{"formula": "cobalt copper silicide CoCuSi₂", "sg": "Pmn2₁", "case": "(010) surface, thickness t = 15.5 Å", "xc": "PBEsol", "average distance from each atom to its closest neighbor [Å]": 2.286, "slab thickness d between the centres of the outermost atoms [Å]": 14.30, "shortest nearest-neighbor distance [Å]": 2.229}
{"formula": "gadolinium palladium phosphide GdPd₂P₂", "sg": "I4/mmm", "case": "(100) surface, thickness t = 6.2 Å", "xc": "PBE", "average distance from each atom to its closest neighbor [Å]": 2.468, "slab thickness d between the centres of the outermost atoms [Å]": 4.336, "shortest nearest-neighbor distance [Å]": 2.185}
{"formula": "TiSiO₄", "sg": "Cmmm", "case": "neutral Ti on the Si site, -2% biaxial epitaxial strain on (001) (ordered-phase indexing), 24-atom simulation cell", "xc": "PBE", "avg. 1NN radial relaxation around the defect (+ outward, − inward) [Å]": 0.122, "maximum atomic displacement in the host lattice [Å]": 0.195}
{"formula": "Fe-Mo compound Fe₃Mo", "sg": "Fm-3m", "xc": "PBEsol", "D(E) averaged from about 0.4 eV below to about 0.4 eV above EF [states/eV per atom]": 0.929, "spin polarization P close to the Fermi level [%]": 5.45, "maximum local spin moment [μB]": 2.430, "mixing enthalpy (reference states: Mo and Fe, both in space group Im-3m) [meV/atom]": 48.09}
{"formula": "Ga₃NAs₂", "sg": "Imm2", "case": "(100) surface, thickness t = 5.7 Å", "xc": "LDA", "theoretical band-gap energy [eV]": 0.7}
{"formula": "ruthenium nickel silicide RuNiSi₄", "sg": "C2/m", "case": "(100) surface, thickness t = 12.5 Å", "xc": "PBE", "γ_surf [J m-2]": 1.2}
{"formula": "barium gallium nitride Ba₃GaN₃", "sg": "P6₃/m", "case": "(0001) surface, thickness t = 14.2 Å", "xc": "PBEsol", "E_vac − E_VBM [eV]": 2.9}
{"formula": "Mn-Ga compound Mn₃Ga", "sg": "P6₃/mmc", "case": "(0001) surface, thickness t = 4.0 Å", "xc": "LDA", "work function [eV]": 5.1}
{"formula": "zinc-blende SnGe", "xc": "PBEsol", "D(E) averaged from about 0.4 eV below to about 0.4 eV above EF [states/eV per atom]": 0.066}
{"formula": "Rb2KAsCl5F", "sg": "I4mm", "xc": "r2SCAN", "conduction-band effective mass [m₀]": 0.99}
{"formula": "B3 AlP", "xc": "r2SCAN+rVV10", "remark": "doubtful: it includes the strain energy of another functional's geometry", "E_form [eV/atom]": -0.7, "measured": "formation enthalpy -166.5 kJ/mol (single crystal, 298 K)"}
{"formula": "vanadium tungsten nitride VW₂N₃", "sg": "Amm2", "case": "Sn-on-W substitution (site 1 of 2), Sn doping level: 10%", "xc": "r2SCAN+SOC", "D(E) averaged from about 0.4 eV below to about 0.4 eV above EF [states/eV per atom]": 0.456}
{"formula": "TeSe", "sg": "P2", "xc": "HSE06", "remark": "doubtful: it includes the strain energy of another functional's geometry", "mixing enthalpy (reference states: Te and Se, both in space group P3121) [meV/atom]": 18.93}
{"formula": "Li-Au compound Li₂Au₅", "sg": "C2/m", "case": "(100) surface, thickness t = 9.4 Å", "xc": "PBEsol", "D(E) averaged from about 0.2 eV below to about 0.2 eV above EF [states/eV per atom]": 0.263}
{"formula": "Ti-V-Zn compound TiVZn₆", "sg": "P4/mmm", "xc": "r2SCAN", "D(E) averaged from about 0.4 eV below to about 0.4 eV above EF [states/eV per atom]": 0.598}
{"formula": "CdZnSeTe", "sg": "R3m", "case": "Al substituting for Zn, 25% Al", "xc": "PBE+rVV10L", "remark": "doubtful", "total magnetization of the cell [μB]": 0.000, "maximum local spin moment [μB]": 0.000}
{"formula": "L12-ordered Fe₃Pt", "xc": "WC", "total magnetic moment per atom [μB/atom]": 2.0, "measured": "saturation moment per atom 2.2 μB (Cu3Au (L1_2) type, ordered, extrapolated to 0 K, magnetization)"}
{"formula": "SnSb₂Te₄", "case": "Bi-on-Sn substitution in a sheet, in-plane εxx = εyy = +1%, 1/4 substitution", "xc": "HSE06", "theoretical widest band gap in the vicinity of the Fermi level [eV]": 0.650, "theoretical HOMO-LUMO gap [eV]": 0.000}
{"formula": "InBP₂", "sg": "R3m", "case": "(11-20) surface, thickness t = 5.4 Å", "xc": "PET-MAD-S 1.6 (machine-learned potential)", "γ_surf [J m-2]": 0.3}
{"formula": "CsKTeCl₆", "sg": "F-43m", "xc": "PBE", "conduction-band effective mass [m₀]": 0.69}
{"formula": "ZrTiSi4", "sg": "F222", "case": "(110) surface, 6.4 Å film", "xc": "LDA", "D(E) averaged from about 0.2 eV below to about 0.2 eV above EF [states/eV per atom]": 0.543}
{"formula": "K₃Cl₂Br", "sg": "Immm", "case": "(001) surface, thickness t = 6.9 Å", "xc": "PBE+D3", "theoretical band-gap energy [eV]": 3.9}
{"formula": "PdTeSe", "sg": "P3m1", "case": "(11-20) surface, thickness t = 3.9 Å", "xc": "r2SCAN", "EA [eV]": 4.1}
{"formula": "KO3Br", "sg": "R3m", "case": "(11-20) surface, 9.1 Å film", "xc": "r2SCAN", "theoretical band-gap energy [eV]": 4.8}